At the hybrid DFT (HSE06) level, stannite Cu2ZnSiTe4 (space group I-42m) (+1.6% biaxial strain in the (001) plane) shows a computed E_gap of 1.08 eV. When unstrained Cu2ZnSiTe4 (tetragonal, I-42m) is measured, the band gap is 1.47 eV.
At the DFT (PBEsol) level, Ti₆InSn (space group Pm-3, #200) shows a computed E_gap of 0.00 eV.
According to DD-RSH-CAM, Pb₂HfTiO₆ (space group P4/mmm, #123) (P4/mmm ordering, 67% unlike pairs) has a computed E_gap of 3.70 eV.
According to TASK, CsNa₂PO₄ (space group I-42m, #121) has a computed E_gap of 7.20 eV.